Task: estimate the r2SCAN molecular dynamics result for one impact of a neutral 50 eV Ar atom on Br-passivated 2×1 Si(100) surface with each dimer atom capped by a single Br (incident at 30° from the normal, on a line that passes 1.79 Å from Br 2.1 Å above the top and 1.40 Å from Si at the top, slab at 0 K) (remark: one trajectory, not a mean).
Answer: greatest depth of the Ar (below the host's highest atom, negative above it) 0.49 Å, closest approach of the projectile to any Br atom 1.96 Å, closest approach of the projectile to any Si atom 1.40 Å, greatest recoil energy of any of the slab's Si atoms 24.29 eV and greatest recoil energy of any of the slab's Br atoms 2.70 eV